First-principles data

harmonic transition-state theory on rev-vdW-DF2 gives Si(CH₃)₃* dissociation into Si(CH₃)₂* and CH₃* on Pt(111) (remark: this method missed its lab check on barriers) a log10 of the rate constant of the forward reaction in s⁻¹ at 200 °C of 8.4, a log10 of the rate constant of the forward reaction in s⁻¹ at 300 °C of 9.2, a log10 of the rate constant of the forward reaction in s⁻¹ at 400 °C of 9.7 and a 300 °C reverse rate constant per site at unit coverages, log10(k/s⁻¹) of 3.2.

harmonic transition-state theory on optB88-vdW//rev-vdW-DF2 predicts that the reaction Ni(iPr-amd)2* → Ni(iPr-amd)* + iPr-amd* on Ni/Si-terminated NiSi(111) precovered with 3.9 CH3 per nm² (1.54 nm² cell, iPr-amd: N,N'-diisopropylacetamidinate) (remark: the same calculation in rev-vdW-DF2 missed its lab check on clean surfaces' barriers; an adsorbed state may be short-lived; the surface itself rearranges; the layer rearranges into a higher form than its reference, and a lower one may exist; a lower path may have been missed; may be too fast, as any rise to the separated fragments isn't counted) has a log10 of the rate constant of the forward reaction in s⁻¹ at 200 °C of 3.8, a log10 of the rate constant of the forward reaction in s⁻¹ at 300 °C of 4.5 and a log10 of the rate constant of the forward reaction in s⁻¹ at 400 °C of 5.0.

harmonic transition-state theory on optB88-vdW//rev-vdW-DF2 gives the step Ni(C₂H₅)Cl* + H* → NiCl* + C₂H₆* on Ni₂Al₃(101̄1) with Al termination (remark: the same calculation in rev-vdW-DF2 missed its lab check on barriers; the saddle is only one stage's, and another may be higher; DFT didn't follow the whole path) a 200 °C forward rate constant per site at unit coverages, log10(k/s⁻¹) of 1.9, a 300 °C forward rate constant per site at unit coverages, log10(k/s⁻¹) of 3.9, a 400 °C forward rate constant per site at unit coverages, log10(k/s⁻¹) of 5.3 and a 300 °C reverse rate constant per site at unit coverages, log10(k/s⁻¹) of 4.1.

harmonic transition-state theory on RPBE//rev-vdW-DF2 predicts that the reaction Mo((CH3)3CN)2(N(CH3)2)2* → Mo((CH3)3CN)2(N(CH3)2)* + N(CH3)2* on Mo(321) precovered with 1.8 (CH3)3CN per nm² (1.67 nm² cell) (remark: it may split as it lands; may be too fast, as any rise to the separated fragments isn't counted; the reactant is unbound in this method, so this means little) has a log10 of the rate constant of the forward reaction in s⁻¹ at 200 °C of -6.2, a log10 of the rate constant of the forward reaction in s⁻¹ at 300 °C of -3.1 and a log10 of the rate constant of the forward reaction in s⁻¹ at 400 °C of -0.9.

harmonic transition-state theory on RPBE//rev-vdW-DF2 predicts that the reaction Ir(hfac)(CO)2* → Ir(CO)2* + hfac* on Ir(211) precovered with 2.2 B per nm² (1.82 nm² cell, hfac: hexafluoroacetylacetonate) (remark: DFT didn't follow the whole path; may be too fast, as any rise to the separated fragments isn't counted) has a log10 of the rate constant of the forward reaction in s⁻¹ at 200 °C of 0.1, a log10 of the rate constant of the forward reaction in s⁻¹ at 300 °C of 2.4, a log10 of the rate constant of the forward reaction in s⁻¹ at 400 °C of 4.0 and a log10 γ at 300 °C, γ = reaction probability per gas-surface collision of -2.5.

harmonic transition-state theory on r2SCAN+rVV10//rev-vdW-DF2 gives Cu(acac)2* → Cu(CH₃C(O)CHC(CH₂)O)(acac)* + H* on Al-terminated θ-CuAl₂(001) with 1.6 CH₃CH(CH₂)CH₃ nm⁻² preadsorbed (1.83 nm² cell, acac: acetylacetonate) (remark: the same calculation in rev-vdW-DF2 missed its lab check on clean surfaces' barriers; the surface itself rearranges; a bond is so stretched that an adsorbate may be little more than its pieces; the layer rearranges into a lower form than its reference; an adsorbed state may be short-lived; it may split as it lands; counts from the reactant's rearranged layer; may be too fast, as any rise to the separated fragments isn't counted) a log10 of the rate constant of the forward reaction in s⁻¹ at 200 °C of 1.8, a log10 of the rate constant of the forward reaction in s⁻¹ at 300 °C of 3.6 and a log10 of the rate constant of the forward reaction in s⁻¹ at 400 °C of 4.8.

harmonic transition-state theory on r2SCAN+rVV10//rev-vdW-DF2 predicts that the reaction Rh(acac)(cod)* → Rh(cod)* + acac* on Rh(111) precovered with 11.4 Al per nm² (1.57 nm² cell, acac: acetylacetonate, cod: 1,5-cyclooctadiene) (remark: the same calculation in rev-vdW-DF2 missed its lab check on clean surfaces' barriers; a bond is so stretched that an adsorbate may be little more than its pieces; the layer has a lower arrangement that the search missed; the search may have missed a lower arrangement of the layer; the slab's lower magnetic state isn't used; may be too fast, as any rise to the separated fragments isn't counted) has a log10 of the rate constant of the forward reaction in s⁻¹ at 200 °C of 11.5, a log10 of the rate constant of the forward reaction in s⁻¹ at 300 °C of 11.8 and a log10 of the rate constant of the forward reaction in s⁻¹ at 400 °C of 11.9.

harmonic transition-state theory on rev-vdW-DF2 predicts that scission of surface-bound HCOOH into surface-bound HCO and OH on Ru(0001) predosed with O to 9.8 atoms/nm² (1.02 nm² surface supercell) (remark: this method missed its lab check on clean surfaces' barriers; the barrier may be too high, as the path starts above the reactants' lowest state; the layer rearranges into a higher form than its reference, and a lower one may exist) has a log10 of the rate constant of the forward reaction in s⁻¹ at 200 °C of 3.4, a log10 of the rate constant of the forward reaction in s⁻¹ at 300 °C of 4.9, a log10 of the rate constant of the forward reaction in s⁻¹ at 400 °C of 6.0 and a 300 °C reverse rate constant per site at unit coverages, log10(k/s⁻¹) of 9.6.

harmonic transition-state theory on optB88-vdW//rev-vdW-DF2 gives the AlH₂(CH₃)* → AlH(CH₃)* + H* step on the (001) face of Al/Cu-terminated η2-CuAl, indexed with b < c < a (remark: the same calculation in rev-vdW-DF2 missed its lab check on barriers) a log10 of the rate constant of the forward reaction in s⁻¹ at 200 °C of 7.0, a log10 of the rate constant of the forward reaction in s⁻¹ at 300 °C of 8.2, a log10 of the rate constant of the forward reaction in s⁻¹ at 400 °C of 9.0, a 300 °C reverse rate constant per site at unit coverages, log10(k/s⁻¹) of 8.4 and a log10 γ at 300 °C, γ = reaction probability per gas-surface collision of 0.0.

harmonic transition-state theory on rev-vdW-DF2 gives fluorine transfer to the surface (TaF₅* → TaF₄* + F*) on Si-terminated TaSi₂(101̄2) with an initial Si adatom density of 15.7 nm⁻² (1.53 nm² surface supercell) (remark: this method missed its lab check on clean surfaces' barriers; the surface itself rearranges; the layer rearranges into a lower form than its reference; an adsorbed state may be short-lived; the layer has a lower arrangement that the search missed; the layer is metastable) a log10 of the rate constant of the forward reaction in s⁻¹ at 200 °C of 11.3, a log10 of the rate constant of the forward reaction in s⁻¹ at 300 °C of 11.5 and a log10 of the rate constant of the forward reaction in s⁻¹ at 400 °C of 11.6.

harmonic transition-state theory on r2SCAN+rVV10//rev-vdW-DF2 predicts that SiCl₂CH₃* → CH₃* + SiCl₂* on Si-terminated Mo₅Si₃(110) (remark: the same calculation in rev-vdW-DF2 missed its lab check on barriers) has a log10 of the rate constant of the forward reaction in s⁻¹ at 200 °C of 0.5, a log10 of the rate constant of the forward reaction in s⁻¹ at 300 °C of 2.7, a log10 of the rate constant of the forward reaction in s⁻¹ at 400 °C of 4.2 and a 300 °C reverse rate constant per site at unit coverages, log10(k/s⁻¹) of 1.1.

harmonic transition-state theory on rev-vdW-DF2 gives hydrogen transfer from adsorbed CH₂CHCHCH₂ to the Si-terminated (101̄1) surface of hexagonal MoSi₂ to form adsorbed CH₂CHCHCH (remark: this method missed its lab check on barriers) a log10 of the rate constant of the forward reaction in s⁻¹ at 200 °C of 7.7, a log10 of the rate constant of the forward reaction in s⁻¹ at 300 °C of 8.4, a log10 of the rate constant of the forward reaction in s⁻¹ at 400 °C of 9.0, a 300 °C reverse rate constant per site at unit coverages, log10(k/s⁻¹) of 6.2 and a log10 γ at 300 °C, γ = reaction probability per gas-surface collision of 0.0.

harmonic transition-state theory on RPBE//rev-vdW-DF2 gives the reaction Si3H8* → SiH3SiHSiH3* + H* on Si/Ti-terminated Ti5Si3(0001) (remark: the program warned about an electronic state; it probably has a faster way to split) a log10 of the rate constant of the forward reaction in s⁻¹ at 200 °C of 10.2, a log10 of the rate constant of the forward reaction in s⁻¹ at 300 °C of 10.7, a log10 of the rate constant of the forward reaction in s⁻¹ at 400 °C of 11.1, a 300 °C reverse rate constant per site at unit coverages, log10(k/s⁻¹) of -0.5 and a log10 γ at 300 °C, γ = reaction probability per gas-surface collision of 0.0.

harmonic transition-state theory on rev-vdW-DF2 gives the dissociation step *Hf(NH₃)Br₂ → *HfBr₂ + *NH₃ on the (100) facet of HfN terminated by both Hf and N (remark: this method missed its lab check on barriers) a log10 of the rate constant of the forward reaction in s⁻¹ at 200 °C of 5.3, a log10 of the rate constant of the forward reaction in s⁻¹ at 300 °C of 6.6, a log10 of the rate constant of the forward reaction in s⁻¹ at 400 °C of 7.5 and a 300 °C reverse rate constant per site at unit coverages, log10(k/s⁻¹) of 5.8.

harmonic transition-state theory on optB88-vdW//rev-vdW-DF2 predicts that the reaction Ni(Me-amd)* → Ni(CH3NC(CH3)NCH2)* + H* on Al-terminated NiAl(100) (Me-amd: N,N'-dimethylacetamidinate) (remark: the same calculation in rev-vdW-DF2 missed its lab check on barriers; the barrier may be too low, as DFT didn't follow the whole path) has a log10 of the rate constant of the forward reaction in s⁻¹ at 200 °C of 7.2, a log10 of the rate constant of the forward reaction in s⁻¹ at 300 °C of 8.2, a log10 of the rate constant of the forward reaction in s⁻¹ at 400 °C of 8.9 and a 300 °C reverse rate constant per site at unit coverages, log10(k/s⁻¹) of 4.7.

harmonic transition-state theory on rev-vdW-DF2 gives the reaction SiCl2N(CH3)2* → SiClN(CH3)2* + Cl* on Si-terminated HfSi(210) (axes b < c < a) (remark: this method missed its lab check on barriers) a log10 of the rate constant of the forward reaction in s⁻¹ at 200 °C of 12.5, a log10 of the rate constant of the forward reaction in s⁻¹ at 300 °C of 12.5, a log10 of the rate constant of the forward reaction in s⁻¹ at 400 °C of 12.5 and a 300 °C reverse rate constant per site at unit coverages, log10(k/s⁻¹) of 8.8.

harmonic transition-state theory on optB88-vdW//rev-vdW-DF2 predicts that the reaction SiH2I2* → SiH2I* + I* on Si-terminated CoSi2(111) precovered with 2.7 Me-amd per nm² (1.49 nm² cell, Me-amd: N,N'-dimethylacetamidinate) (remark: the same calculation in rev-vdW-DF2 missed its lab check on clean surfaces' barriers; the layer has a lower arrangement that the search missed; the barrier may be too low, as DFT didn't follow the whole path) has a log10 of the rate constant of the forward reaction in s⁻¹ at 200 °C of 9.5, a log10 of the rate constant of the forward reaction in s⁻¹ at 300 °C of 10.0, a log10 of the rate constant of the forward reaction in s⁻¹ at 400 °C of 10.3 and a log10 of the unblocked reaction probability per gas-surface encounter at 300 °C (no blocking by the layer) of 0.0.

harmonic transition-state theory on RPBE//rev-vdW-DF2 gives SiBrN(CH₃)₂(ads) → N(CH₃)₂(ads) + SiBr(ads) on C49-TiSi₂(021) (Si termination, a < c < b) a log10 of the rate constant of the forward reaction in s⁻¹ at 200 °C of 11.2, a log10 of the rate constant of the forward reaction in s⁻¹ at 300 °C of 11.6, a log10 of the rate constant of the forward reaction in s⁻¹ at 400 °C of 11.8 and a 300 °C reverse rate constant per site at unit coverages, log10(k/s⁻¹) of 8.6.

harmonic transition-state theory on RPBE//rev-vdW-DF2 gives the reaction Al(CH3CH(CH2)CH3)2Cl* → Al(CH3CH(CH2)CH3)2* + Cl* on Al/Ru-terminated RuAl(110) a log10 of the rate constant of the forward reaction in s⁻¹ at 200 °C of 9.2, a log10 of the rate constant of the forward reaction in s⁻¹ at 300 °C of 9.9, a log10 of the rate constant of the forward reaction in s⁻¹ at 400 °C of 10.4, a 300 °C reverse rate constant per site at unit coverages, log10(k/s⁻¹) of 9.8 and a log10 γ at 300 °C, γ = reaction probability per gas-surface collision of -5.1.